Computed values

With DFT-PBE, we obtain for the B31 nickel monosilicide(0 0 1) surface (14.0 Å thick layer) an avg. NN distance r_NN of 2.283 angstrom, a film thickness measured between the outermost atomic centers of 12.63 angstrom and a shortest interatomic contact of 2.257 angstrom. With DFT-PBEsol, we obtain for the (100) surface of NbSiAs [P4/nmm] (7.0 Å film) a γ_surf of 2.1 J/m^2. Calculations on Si substituting for Ga in InGaS2 [R3m] (1 in 7) with PBE+D3(BJ) yield a unit-cell parameter a of 3.731 angstrom, a c lattice constant of 23.61 angstrom, a mean dopant–neighbour distance over the 4 closest atoms of 2.311 angstrom and a relative change in volume per atom of -0.078 %. Calculations on the Li2HfN2(10-11) surface [P-3m1] (10.0 Å thick layer) with PET-OMat-S (machine-learned potential) yield a γ_surf of 2.2 J/m^2. Calculations on a neutral Sn vacancy in TaSnSe4 [P-3m1] (24-atom cell, from the pure elements) with DFT (LDA) (remark: doubtful: it includes the strain energy of another functional's geometry) yield an E_f of 3.8 eV. With DFT (LDA), we obtain for N at the C position (N_C) (site 1 of 4) in 8H-carborundum [P63mc] (x_N = 12.5%) (remark: doubtful) a M_tot per cell of 0.134 μB and a maximum site-projected spin moment of 0.054 μB. Calculations on the Ge4Si(1 0 0) surface [C2/m] (5.7 Å layer with hydrogen surface passivation) with HSE06@PBE yield an ionization potential of 5.4 eV. Calculations on Bi at the Sn position (Bi_Sn) (next to 11 Ag and 1 Cu) in Ag5CuSn2 [P21/m] (x_Bi = 12.5%) with DFT-PBEsol yield a unit-cell parameter a of 5.924 angstrom, a cell parameter along the b axis of 4.688 angstrom, a c lattice constant of 10.19 angstrom, a mean dopant–neighbour distance over the 12 closest atoms of 2.997 angstrom and a relative change in volume per atom of 1.194 %. Calculations on the VMoN2(10-10) surface [P-3m1] (4.9 Å thick layer) with DFT-PBE yield a γ_surf of 2.0 J/m^2. Calculations on a 2D slab of epsilon-molybdic oxide (2 ML) with rev-vdW-DF2 yield a computed VBM–CBM gap of 1.7 eV. Experimentally, bulk MoO3 (Pnma) has an optical gap of 3.05 eV (approximate). Calculations on the (001) surface of Ta2VC3 [Immm] (9.2 Å film) with DFT-PBEsol yield a near-Fermi-level density of states (DOS, window half-width ≈ 0.2 eV) of 0.560 states/eV per atom. Calculations on the LaRhGe3(1 0 0) surface [I4mm] (8.8 Å thick layer) with DFT (r2SCAN) yield an avg. NN distance r_NN of 2.582 angstrom, a film thickness measured between the outermost atomic centers of 6.882 angstrom and a shortest interatomic contact of 2.361 angstrom. With DFT-PBEsol, we obtain for CoNiGe2Si2 [R3m] a near-Fermi-level density of states (DOS, window half-width ≈ 0.4 eV) of 0.258 states/eV per atom. With rev-vdW-DF2, we obtain for a (100) film of TaWGe2Si2 (about 8 Å thick (on the ordered crystal's own axes), with Zr for the outermost Ge) (remark: doubtful) a near-Fermi-level density of states (DOS, window half-width ≈ 0.2 eV) of 0.599 states/eV per atom. With MACE-MPA-0 (machine-learned potential), we obtain for Bi at the Sn position (Bi_Sn) in NaSnP [P63mc] (substitution level 1/8) a substitution energy of 0.7 eV. Calculations on Ta at the Zr position (Ta_Zr) in ZrPtGe [F-43m] (substitution level 1/8) with r2SCAN+rVV10 (remark: doubtful: it includes the strain energy of another functional's geometry) yield a substitution energy of 2.5 eV.